DFT results

Calculations on AuNiZn2 [Fm-3m] with MACE-MPA-0 (machine-learned potential) (remark: doubtful: the cell is unstable against strain in DFT) yield a single-crystal elastic constant C11 of 122.3 GPa, a single-crystal elastic constant C12 of 137.1 GPa and a single-crystal elastic constant C44 of 63.91 GPa.